Calculated properties

Calculations on rock-salt tin(II) telluride (ε_biax = +2% in the (111) plane, all other strains zero) with GGA-PBEsol yield a mean NN distance of 3.177 Å, a shortest Sn nearest-neighbour distance of 3.177 Å and a longest Sn–X distance (X = first-shell neighbor) of 3.177 Å.

Calculations on In2Ga4AsP3Sb2 [C2] (cell parameters taken from In2Al4AsP3Sb2) with GGA-PBEsol yield a wavenumber of the lowest-lying optical phonon at the Brillouin zone centre (negative if imaginary) of 43.49 cm-1.

With PBEsol+DMFT, we obtain for CaInVF6 [P312] (ε = -2.25% along [0001], all other strain components zero) a largest paramagnetic-state d-shell local moment at long times of 1.965 μB and a largest instantaneous d-electron local moment of 2.081 μB.

Calculations on tungsten thiotetrachloride [P-1] (at 1 gigapascals) with rVV10 yield a wavenumber of the lowest-lying optical phonon at the Brillouin zone centre (negative if imaginary) of 51.19 cm-1.